First-principles data

According to r2SCAN, an O atom (bonded to 2 In and 1 Ga; 2.98 Å from the defect) at interstitial H (charge -1; as a hydroxyl; nearest metals Ga at 2.5 Å, In at 2.6 Å, Ga at 2.6 Å, In at 2.8 Å and Ga at 2.9 Å) in amorphous In-Ga-O with In:Ga = 1:2 (remark: not checked against measurements; a learned potential made the glass; metals trap two of the electrons, and in HSE06 such forms are almost never as stable as charge +1; includes a lasting rearrangement of the glass; without the cell's charged background, about 0.2 eV higher per unit of positive charge; with the core hole its sign may differ) has an initial-state contribution to the O 1s binding energy shift from the average over O atoms in the defect-free film of -0.84 eV and an initial-state O 1s core-level binding energy shift relative to the same atom in the defect-free structure of -0.19 eV.
According to r2SCAN, an O atom (bonded to 2 Ga and 2 Zn; 3.86 Å from the defect) at an O vacancy holding one H (charge +1; as H on metal; the missing O was bonded to 1 In, 2 Ga and 1 Zn; nearest metals Ga at 1.8 Å, Zn at 2.1 Å, In at 2.3 Å, Ga at 2.3 Å and Ga at 3.4 Å) in glassy InGaZnO4 (remark: not checked against measurements; a learned potential made the glass; without the cell's charged background, about 0.2 eV higher per unit of positive charge; with the core hole its sign may differ) has an initial-state contribution to the O 1s binding energy shift from the average over O atoms in the defect-free film of 0.69 eV and an initial-state O 1s core-level binding energy shift relative to the same atom in the defect-free structure of 0.12 eV.
At the r2SCAN level, an O atom (bonded to 3 Ga; 1.80 Å from the defect) at interstitial H (charge -1; as a hydroxyl; nearest metals Ga at 2.4 Å, Ga at 2.6 Å, Ga at 2.7 Å, Ga at 2.8 Å and Ga at 2.9 Å) in glassy Ga2O3 (remark: not checked against measurements; a learned potential made the glass; metals trap two of the electrons, and in HSE06 such forms are almost never as stable as charge +1; includes a lasting rearrangement of the glass; without the cell's charged background, about 0.2 eV higher per unit of positive charge; with the core hole its sign may differ) shows an initial-state contribution to the O 1s binding energy shift from the average over O atoms in the defect-free film of 0.01 eV and an initial-state O 1s core-level binding energy shift relative to the same atom in the defect-free structure of 0.20 eV.
At the r2SCAN level, an O atom (bonded to 3 In and 1 Zn; 3.69 Å from the defect) at an O vacancy holding one H (charge -1; as H on metal; the missing O was bonded to 2 In and 1 Zn; nearest metals In at 1.6 Å, In at 2.1 Å, In at 2.2 Å, Zn at 2.6 Å and Zn at 3.1 Å) in amorphous In-Ga-Zn-O (In:Ga:Zn = 3:1:1) (remark: not checked against measurements; a learned potential made the glass; it may ionize in a larger cell; metals trap two of the electrons, and in HSE06 such forms are almost never as stable as charge +1; without the cell's charged background, about 0.2 eV higher per unit of positive charge; with the core hole its sign may differ) shows an initial-state contribution to the O 1s binding energy shift from the average over O atoms in the defect-free film of -0.28 eV and an initial-state O 1s core-level binding energy shift relative to the same atom in the defect-free structure of 0.14 eV.